the study of doping limits (r2SCAN+rVV10, against HSE06's band edges) gives NaAlGeSe4 [I222] a p-type dopability limit above the valence band edge of 0.92 eV, an n-type doping limit below the conduction band minimum of 0.66 eV and a min(n-type doping limit below CBM, p-type doping limit above VBM) of 0.66 eV. the study of doping limits (r2SCAN, against HSE06's band edges) gives CuSi2P3 [Cmc2_1] a p-type dopability limit above the valence band edge of -0.36 eV and an n-type doping limit below the conduction band minimum of -0.07 eV. the study of doping limits (r2SCAN+rVV10, against HSE06's band edges) gives ordered GeTe0.5Se0.5 [R3m] a p-type dopability limit above the valence band edge of -0.95 eV and an n-type doping limit below the conduction band minimum of 0.22 eV. the study of doping limits (r2SCAN, against HSE06's band edges) gives Cs2PdTe2 [C2/m] a p-type dopability limit above the valence band edge of -0.76 eV and an n-type doping limit below the conduction band minimum of -0.09 eV. the study of doping limits (r2SCAN, against HSE06's band edges) gives ilmenite sodium metabismuthate [R-3] a p-type dopability limit above the valence band edge of 2.01 eV and an n-type doping limit below the conduction band minimum of -1.50 eV. the study of doping limits (r2SCAN+rVV10, against HSE06's band edges) predicts that YSiTe3 [P-1] has a p-type dopability limit above the valence band edge of -0.07 eV, an n-type doping limit below the conduction band minimum of 0.05 eV and a min(n-type doping limit below CBM, p-type doping limit above VBM) of -0.07 eV. the study of doping limits (r2SCAN+rVV10, against HSE06's band edges) gives diantimony triselenide [C2/m] a p-type dopability limit above the valence band edge of -0.19 eV and an n-type doping limit below the conduction band minimum of 0.07 eV. the study of doping limits (r2SCAN+rVV10, against HSE06's band edges) gives In2Ga3AlAs6 [P1] a p-type dopability limit above the valence band edge of -0.78 eV and an n-type doping limit below the conduction band minimum of -0.40 eV.